Formula	Symmetry	Theory	Formation enthalpy [eV/atom]
Ag2ReO4	P3m1	GGA-PBEsol	-0.99